r²SCAN+rVV10 gives the short-circuited Ru(0001)/Pca2_1-Hf0.5Zr0.5O2(111)/Ru(0001) heterostructure (6 cation planes thick, ordered alloy, hcp Ru strained to fit the film, abrupt single-domain model, polarization counted from cubic fluorite, with 1 O removed for each outermost cation at its top interface, polarized away from the top interface, at the interface that the polarization points away from) (remark: not checked against measurements) an interplanar distance from the film's interfacial cation layer to the nearest electrode plane of 2.38 angstrom, a buckling Δz of the first electrode plane of 0.19 angstrom and an areal charge density σ of the nearer electrode half from Bader analysis of -5.24 e/nm².

r²SCAN+rVV10 predicts that a short-circuited CoSi2(001)/Hf0.5Zr0.5O2(001)/CoSi2(001) capacitor with a ferroelectric Pca2_1 film and Si-terminated electrodes (10 cation planes thick, ordered alloy, fluorite-type CoSi2 strained to fit the film, abrupt single-domain model, polarization counted from cubic fluorite, at the interface that the polarization points away from) (remark: not checked against measurements; the electrode is strained by up to 5.1%) has an interplanar distance from the film's interfacial cation layer to the nearest electrode plane of 2.85 angstrom, a buckling Δz of the first electrode plane of 0.10 angstrom, an areal charge density σ of the nearer electrode half from Bader analysis of 4.20 e/nm², an average Bader charge of the film's outermost O atoms of -1.50 e and a max. height of film O above the film's terminating cation layer of 1.22 angstrom.

r²SCAN+rVV10 predicts that a shorted capacitor of polar (Pca21) Hf0.5Zr0.5O2 (001) between Ti-ended TiB2(0001) electrodes (8 cation planes thick, ordered alloy, AlB2-type TiB2 strained to fit the film, abrupt single-domain model, polarization counted from cubic fluorite, at the interface that the polarization points away from) (remark: not checked against measurements) has an interplanar distance from the film's interfacial cation layer to the nearest electrode plane of 2.80 angstrom, a buckling Δz of the first electrode plane of 0.11 angstrom, an areal charge density σ of the nearer electrode half from Bader analysis of 5.93 e/nm², an average Bader charge of the film's outermost O atoms of -1.40 e and a max. height of film O above the film's terminating cation layer of 1.61 angstrom.

r²SCAN+rVV10 predicts that a Ru(0001)/m-ZrO2(001) (P21/c)/Ru(0001) capacitor under short-circuit boundary conditions (8 cation planes thick, clamped to the polar phase's lattice, twofold axis a along the polar phase's long axis, hcp Ru strained to fit the film, abrupt single-domain model, at the narrower of its two interfaces) (remark: not checked against measurements; the electrode is strained by up to 5.5%) has an interplanar distance from the film's interfacial cation layer to the nearest electrode plane of 2.80 angstrom, a buckling Δz of the first electrode plane of 0.25 angstrom, an areal charge density σ of the nearer electrode half from Bader analysis of 0.57 e/nm², an average Bader charge of the film's outermost O atoms of -1.23 e and a max. height of film O above the film's terminating cation layer of 1.09 angstrom.

r²SCAN+rVV10 gives a shorted capacitor of tetragonal (P4mm) BaTiO3 (001) between MoO2-ended SrMoO3(001) electrodes (17 cation planes thick, ending in BaO, cubic perovskite SrMoO3 strained to fit the film, abrupt single-domain model, at the interface that the polarization points toward) (remark: not checked against measurements) an interplanar distance from the film's interfacial cation layer to the nearest electrode plane of 2.09 angstrom, a buckling Δz of the first electrode plane of 0.03 angstrom, an areal charge density σ of the nearer electrode half from Bader analysis of -0.82 e/nm², an average Bader charge of the film's outermost O atoms of -1.25 e and a max. height of film O above the film's terminating cation layer of 0.01 angstrom.

r²SCAN+rVV10 predicts that (0001)-oriented wurtzite Al0.67Sc0.33N between shorted (111)-oriented iridium electrodes (8 cation planes thick, ordered alloy with zigzag chains of the rarer cation, fcc Ir strained to fit the film, abrupt single-domain model, at the interface that the polarization points toward) (remark: not checked against measurements) has an interplanar distance from the film's interfacial cation layer to the nearest electrode plane of 2.40 angstrom, a buckling Δz of the first electrode plane of 0.17 angstrom, an areal charge density σ of the nearer electrode half from Bader analysis of -5.16 e/nm², an average Bader charge of the film's outermost N atoms of -2.18 e and a max. height of film N above the film's terminating cation layer of -0.33 angstrom.

r²SCAN+rVV10 predicts that an MFM capacitor at V = 0 (film: Pca21 Hf0.5Zr0.5O2 (001), both electrodes: TiN (111) with Ti termination) (8 cation planes thick, ordered alloy, rock-salt TiN strained to fit the film, abrupt single-domain model, polarization counted from cubic fluorite, with 1/2 O removed for each outermost cation at its top interface, polarized away from the top interface, at the interface that the polarization points away from) (remark: not checked against measurements; the film became distorted at an interface) has an interplanar distance from the film's interfacial cation layer to the nearest electrode plane of 2.70 angstrom, a buckling Δz of the first electrode plane of 0.10 angstrom, an areal charge density σ of the nearer electrode half from Bader analysis of 3.15 e/nm², an average Bader charge of the film's outermost O atoms of -1.44 e and a max. height of film O above the film's terminating cation layer of 1.46 angstrom.

r²SCAN+rVV10 gives a (001)-oriented SrRuO3/P4mm-BaTiO3/SrRuO3 heterostructure with RuO2-terminated electrodes under short-circuit boundary conditions (17 cation planes thick, ending in BaO, cubic perovskite SrRuO3 strained to fit the film, abrupt single-domain model, with Pb in place of all the outermost cations at its top interface, polarized toward the top interface, at the interface that the polarization points away from) (remark: not checked against measurements) an interplanar distance from the film's interfacial cation layer to the nearest electrode plane of 2.07 angstrom, a buckling Δz of the first electrode plane of 0.09 angstrom, an areal charge density σ of the nearer electrode half from Bader analysis of -1.11 e/nm², an average Bader charge of the film's outermost O atoms of -1.17 e and a max. height of film O above the film's terminating cation layer of 0.04 angstrom.

r²SCAN+rVV10 predicts that ferroelectric t-BaTiO3(001) (P4mm) between (001)-oriented platinum plates with no voltage across them (25 cation planes thick, ending in TiO2, fcc Pt strained to fit the film, abrupt single-domain model, at the interface that the polarization points away from) (remark: not checked against measurements) has an interplanar distance from the film's interfacial cation layer to the nearest electrode plane of 2.14 angstrom, a buckling Δz of the first electrode plane of 0.00 angstrom, an areal charge density σ of the nearer electrode half from Bader analysis of 0.39 e/nm², an average Bader charge of the film's outermost O atoms of -1.14 e and a max. height of film O above the film's terminating cation layer of 0.03 angstrom.

r²SCAN+rVV10 gives the short-circuited W(110)/Pca2_1-Hf0.5Zr0.5O2(001)/W(110) heterostructure (8 cation planes thick, ordered alloy, bcc W strained to fit the film, abrupt single-domain model, polarization counted from cubic fluorite, with 1/2 N added for each outermost cation at its top interface, polarized toward the top interface, at the interface that the polarization points away from) (remark: not checked against measurements) an interplanar distance from the film's interfacial cation layer to the nearest electrode plane of 2.80 angstrom, a buckling Δz of the first electrode plane of 0.23 angstrom, an areal charge density σ of the nearer electrode half from Bader analysis of 3.27 e/nm², an average Bader charge of the film's outermost O atoms of -1.25 e and a max. height of film O above the film's terminating cation layer of 1.49 angstrom.

r²SCAN+rVV10 gives a short-circuited MoSi2(001)/Hf0.5Zr0.5O2(001)/MoSi2(001) capacitor with a ferroelectric Pca2_1 film and Si-terminated electrodes (8 cation planes thick, ordered alloy, tetragonal MoSi2 strained to fit the film, abrupt single-domain model, polarization counted from cubic fluorite, at the interface that the polarization points toward) (remark: not checked against measurements; the film reconstructed here) an interplanar distance from the film's interfacial cation layer to the nearest electrode plane of 2.31 angstrom, a buckling Δz of the first electrode plane of 0.07 angstrom, an areal charge density σ of the nearer electrode half from Bader analysis of -0.24 e/nm², an average Bader charge of the film's outermost O atoms of -1.41 e and a max. height of film O above the film's terminating cation layer of 0.63 angstrom.

r²SCAN+rVV10 gives a shorted capacitor of wurtzite Al0.67Sc0.33N (0001) between Ti-ended TiN(111) electrodes (8 cation planes thick, ordered alloy with zigzag chains of the rarer cation, at -1% biaxial strain, rock-salt TiN strained to fit the film, abrupt single-domain model, at the interface that the polarization points away from) (remark: not checked against measurements; the electrode is strained by up to 6.5%) an interplanar distance from the film's interfacial cation layer to the nearest electrode plane of 2.48 angstrom, a buckling Δz of the first electrode plane of 0.07 angstrom, an areal charge density σ of the nearer electrode half from Bader analysis of 6.15 e/nm², an average Bader charge of the film's outermost N atoms of -2.18 e and a max. height of film N above the film's terminating cation layer of 0.87 angstrom.

r²SCAN+rVV10 gives (0001)-oriented wurtzite Al0.67Sc0.33N between shorted (111)-oriented platinum electrodes (8 cation planes thick, ordered alloy with zigzag chains of the rarer cation, fcc Pt strained to fit the film, abrupt single-domain model, with 1/3 N removed and 1/3 O added for each outermost cation at its top interface, polarized away from the top interface, at the interface that the polarization points away from) (remark: not checked against measurements) an interplanar distance from the film's interfacial cation layer to the nearest electrode plane of 2.69 angstrom, a buckling Δz of the first electrode plane of 0.27 angstrom, an areal charge density σ of the nearer electrode half from Bader analysis of -0.35 e/nm², an average Bader charge of the film's outermost N atoms of -1.83 e, an average Bader charge of the film's outermost O atoms of -1.61 e and a max. height of film N above the film's terminating cation layer of 0.52 angstrom.

r²SCAN+rVV10 gives a shorted capacitor of wurtzite AlN (0001) between NiAl(110) electrodes (8 cation planes thick, CsCl-type NiAl strained to fit the film, abrupt single-domain model, at the interface that the polarization points away from) (remark: not checked against measurements; the electrode is strained by up to 6.0%) an interplanar distance from the film's interfacial cation layer to the nearest electrode plane of 2.62 angstrom, a buckling Δz of the first electrode plane of 0.54 angstrom, an areal charge density σ of the nearer electrode half from Bader analysis of 5.96 e/nm², an average Bader charge of the film's outermost N atoms of -2.30 e and a max. height of film N above the film's terminating cation layer of 0.63 angstrom.

r²SCAN+rVV10 predicts that the short-circuited Mo(110)/Pca2_1-Hf0.5Zr0.5O2(001)/Mo(110) heterostructure (8 cation planes thick, ordered alloy, bcc Mo strained to fit the film, abrupt single-domain model, polarization counted from cubic fluorite, with 1/6 O added for each outermost cation at its top interface, polarized toward the top interface, at the interface that the polarization points toward) (remark: not checked against measurements) has an interplanar distance from the film's interfacial cation layer to the nearest electrode plane of 2.62 angstrom, a buckling Δz of the first electrode plane of 0.30 angstrom, an areal charge density σ of the nearer electrode half from Bader analysis of 1.31 e/nm², an average Bader charge of the film's outermost O atoms of -1.27 e and a max. height of film O above the film's terminating cation layer of 1.00 angstrom.

r²SCAN+rVV10 predicts that ferroelectric t-PbTiO3(001) (P4mm) between (001)-oriented platinum plates with no voltage across them (17 cation planes thick, ending in PbO, fcc Pt strained to fit the film, abrupt single-domain model, at the interface that the polarization points toward) (remark: not checked against measurements) has an interplanar distance from the film's interfacial cation layer to the nearest electrode plane of 2.69 angstrom, a buckling Δz of the first electrode plane of 0.06 angstrom, an areal charge density σ of the nearer electrode half from Bader analysis of -2.10 e/nm², an average Bader charge of the film's outermost O atoms of -1.16 e and a max. height of film O above the film's terminating cation layer of -0.47 angstrom.